| Crystal | Symmetry | System | Method | Remark | Surface energy σ [J m⁻²] | measured |
|---|---|---|---|---|---|---|
| LaPtAl(0 0 1) surface | Pnma | 11.7 Å thick | PET-OMAD-S (machine-learned potential) | - | 1.29 | - |
| IrBiSb(1 0 0) surface | P21/c | 6.1 Å thick | r²SCAN+SOC | doubtful: it includes the strain energy of another functional's geometry | 0.76 | - |
| SrAgBiSe3 | P21/m | (010) surface, 8.4 Å film | rev-vdW-DF2 | doubtful: it includes the strain energy of another functional's geometry | 0.60 | - |
| Ti2HgBr4 | C2/m | (010) surface, 3.4 Å film | MS0 | doubtful: it includes the strain energy of another functional's geometry | 0.20 | - |
| LiCl2(1 0 0) surface | P-1 | 17.5 Å thick | HISS | doubtful: it includes the strain energy of another functional's geometry | 0.11 | - |
| CoPd3Ni4(1 0 0) surface | I4/mmm | 9.2 Å thick | EAM (force field) | - | 1.70 | - |
| MgCu2GeSe4(1 0 0) surface | I-42m | 5.7 Å thick | r2SCAN | - | 0.44 | - |
| LaHg2(11-20) surface | P6/mmm | 12.5 Å thick | PBEsol | - | 0.99 | - |
| Cs2TeCl4Br2(1 0 0) surface | I4/mmm | 15.1 Å thick | r²SCAN+SOC | doubtful: it includes the strain energy of another functional's geometry | 0.10 | - |
| ZrPdNiSn(1 1 0) surface | F-43m | 4.5 Å thick | vdW-DF3-opt2 | doubtful: it includes the strain energy of another functional's geometry | 1.55 | - |
| MgPt8 | I4/mmm | (110) surface, 5.9 Å film | PET-OMAD-S (machine-learned potential) | - | 2.01 | - |
| HCdOF | Pmn21 | (100) surface, 12.1 Å film | HSE12s | doubtful: it includes the strain energy of another functional's geometry | 0.66 | - |
| YMn2Si2(1 0 0) surface | I4/mmm | 7.7 Å thick | PET-OMat-S (machine-learned potential) | - | 1.92 | - |
| Au(1 1 0) surface | C2/m | 9.9 Å thick | LDA | - | 1.41 | Au (Fm-3m): mean surface energy 1.4 J/m² (solid-vapor) |
| KTaO3(0 1 0) surface | C2/c | 10.6 Å thick | r²SCAN+D3(BJ)-ATM | doubtful: it includes the strain energy of another functional's geometry | 0.80 | - |
| Ni2Cu(1 0 1) surface | I41/amd | 10.3 Å thick | r²SCAN+rVV10 | doubtful: it includes the strain energy of another functional's geometry | 2.68 | - |
| MnP-type ZrTe(1 1 0) surface | - | 5.0 Å thick | HSE06 | doubtful: it includes the strain energy of another functional's geometry | 1.00 | - |
| Ta4Rh5(1 0 0) surface | I4/mmm | 8.4 Å thick | r2SCAN | - | 2.77 | - |
| Zr4Ag3(1 0 0) surface | I4/mmm | 5.0 Å thick | LDA | doubtful: it includes the strain energy of another functional's geometry | 2.08 | - |
| TaW2Mo(1 1 0) surface | Fm-3m | 6.7 Å thick | EAM (force field) | - | 2.33 | - |
| TaW3 | Immm | (010) surface, 4.5 Å film | HSE06 | doubtful: it includes the strain energy of another functional's geometry | 3.45 | - |
| tetragonal scheelite BiVO4 | I41/a | (101) surface, 14.0 Å film | PBEsol+U | doubtful: it includes the strain energy of another functional's geometry | 0.68 | - |
| Ni2Au3CuSn6(11-20) surface | P-31m | 7.2 Å thick | SevenNet-0 (machine-learned potential) | - | 0.49 | - |
| Co3Ga4(0001) surface | R-3m | 6.4 Å thick | LDA | doubtful: it includes the strain energy of another functional's geometry | 1.69 | - |